rhombohedral Bi2Te2Se(0001)/zircon GdVO4(100) interface by r²SCAN+rVV10 -> interfacial work of separation 0.32 J m⁻², shortest distance across the interface 3.12 angstrom, interface dipole barrier -0.17 eV
rhombohedral RbHoO2(10-14)/orthorhombic Sr2SnS4(100) interface by r²SCAN+rVV10 -> interfacial work of separation 0.60 J m⁻², shortest distance across the interface 2.30 angstrom, interface dipole barrier -0.54 eV
cubic ZrO2(110)/orthorhombic MgGeN2(010) interface by r²SCAN+rVV10 -> interfacial work of separation 1.76 J m⁻², shortest distance across the interface 1.86 angstrom, interface dipole barrier -1.51 eV
P63/mmc AuSn(0001) on P4/mmm NbIr(100) by r²SCAN+rVV10 -> interfacial work of separation 3.22 J m⁻², shortest distance across the interface 2.77 angstrom, contact potential difference V_CPD 0.68 eV
monoclinic V2O5(001)/chalcopyrite AgGaTe2(101) interface by r²SCAN+rVV10 -> interfacial work of separation 0.28 J m⁻², shortest distance across the interface 1.97 angstrom, interface dipole barrier 1.95 eV
cubic PbS(100)/cubic AlP(110) interface by r²SCAN+rVV10 -> interfacial work of separation 0.72 J m⁻², shortest distance across the interface 2.25 angstrom, interface dipole barrier -0.90 eV
trigonal CaZn2P2(0001)/trigonal La2O3(0001) interface by r²SCAN+rVV10 -> interfacial work of separation 1.47 J m⁻², shortest distance across the interface 2.06 angstrom, interface dipole barrier 1.60 eV
trigonal La2O3(0001)/rhombohedral MgCN2(01-12) interface by r²SCAN+rVV10 -> interfacial work of separation 0.87 J m⁻², shortest distance across the interface 2.08 angstrom, interface dipole barrier -0.65 eV
tetragonal CuAl2(101)/hexagonal Be(0001) interface by r²SCAN+rVV10 -> interfacial work of separation 2.46 J m⁻², shortest distance across the interface 2.23 angstrom, contact potential difference V_CPD -0.80 eV
CsCl-type TiTc(100)/trigonal Zr5Te6(11-20) interface by r²SCAN+rVV10 -> interfacial work of separation 3.68 J m⁻², shortest distance across the interface 2.52 angstrom, contact potential difference V_CPD 0.59 eV
MAX-phase Ti2GaN(10-10)/cubic TiPtSn(110) interface by r²SCAN+rVV10 (remark: this method failed a lab check: work of separation) -> interfacial work of separation 1.97 J m⁻²
cubic Si(100)/tetragonal SnO(001) interface by r²SCAN+rVV10 -> interfacial work of separation 1.42 J m⁻², shortest distance across the interface 2.57 angstrom, interface dipole barrier 0.93 eV